Computed values

At the DFT (PBEsol) level, a neutral Ca-on-Sr antisite in Sr2CaTa3O9 in P4/mmm (30-atom cell) shows a mean outward shift of the defect site's first shell of neighbours of -0.015 Å and a largest shift of a host atom of 0.365 Å.
According to DFT (PBEsol), a neutral vacancy on the In sublattice in indium gallium zinc oxide (InGaZnO4) in R3m, #160 (28-atom cell) has a mean outward shift of the defect site's first shell of neighbours of 0.208 Å and a largest shift of a host atom of 0.281 Å.
At the DFT (PBE) level, a neutral vacancy on the Al sublattice (site 1 of 3) in ordered Al1.5Ga0.5O3 in Cm, #8 (30-atom cell) shows a mean outward shift of the defect site's first shell of neighbours of 0.241 Å and a largest shift of a host atom of 0.397 Å.
At the r2SCAN meta-GGA level, a neutral P vacancy (site 2 of 6) in InAl5P6 in P3m1 (48-atom cell) shows a mean outward shift of the defect site's first shell of neighbours of -0.134 Å and a largest shift of a host atom of 0.361 Å.
At the DFT (PBEsol) level, a neutral vacancy on the La sublattice (7-fold site) in La2Ti2SiO9 in C2/m, #12 (28-atom cell) shows a mean outward shift of the defect site's first shell of neighbours of 0.163 Å and a largest shift of a host atom of 0.599 Å.
At the DFT (PBEsol) level, a neutral N vacancy (site 2 of 8) in Sn3GeSi2N8 in Pm (28-atom cell) (remark: doubtful: the result may have an error that comes from the set-up or the analysis) shows a mean outward shift of the defect site's first shell of neighbours of -0.191 Å.
According to DFT (PBEsol), a neutral O vacancy (site 2 of 3) in CeOS in P3m1 (36-atom cell) has a mean outward shift of the defect site's first shell of neighbours of 0.176 Å and a largest shift of a host atom of 0.436 Å.
At the DFT (PBE) level, a neutral Ga-on-P antisite (site 2 of 2) in Ga4P3As in P-4m2 (32-atom cell) shows a mean outward shift of the defect site's first shell of neighbours of 0.088 Å and a largest shift of a host atom of 0.089 Å.
According to DFT (PBEsol), neutral Fe on the Mn site in MnFeCo3Ni3 in R-3m, #166 (32-atom cell) has a mean outward shift of the defect site's first shell of neighbours of -0.013 Å and a largest shift of a host atom of 0.017 Å.
According to DFT (PBEsol), a neutral Ga vacancy (site 3 of 3) in In2Ga3AlP6 in P3m1 (36-atom cell) has a mean outward shift of the defect site's first shell of neighbours of -0.136 Å and a largest shift of a host atom of 0.211 Å.
According to r2SCAN meta-GGA, a neutral Re vacancy in hcp Re in P63/mmc (48-atom cell) has a mean outward shift of the defect site's first shell of neighbours of -0.029 Å and a largest shift of a host atom of 0.050 Å.
According to r2SCAN meta-GGA, a neutral vacancy on the Ge sublattice (site 6 of 6) in ordered Ge0.75Si0.25 in P3m1, #156 (32-atom cell) has a mean outward shift of the defect site's first shell of neighbours of -0.145 Å and a largest shift of a host atom of 0.168 Å.
At the DFT (PBEsol) level, a neutral vacancy on the Ge sublattice in ordered RuGe0.25Si0.75 in R3, #146 (32-atom cell) shows a mean outward shift of the defect site's first shell of neighbours of -0.064 Å and a largest shift of a host atom of 0.130 Å.
At the DFT (PBEsol) level, a neutral P vacancy in wurtzite AlP in P63mc (36-atom cell) shows a mean outward shift of the defect site's first shell of neighbours of -0.209 Å and a largest shift of a host atom of 0.349 Å.
According to DFT (PBE), neutral Te on the Pb site (next to 3 Se and 3 Te) in ordered PbSe0.5Te0.5 in R-3m, #166 (32-atom cell) has a mean outward shift of the defect site's first shell of neighbours of -0.032 Å and a largest shift of a host atom of 0.312 Å.
At the DFT (PBE) level, neutral Ni on the Si site in PtNiSi in I-4m2, #119 (24-atom cell) shows a mean outward shift of the defect site's first shell of neighbours of 0.036 Å and a largest shift of a host atom of 0.037 Å.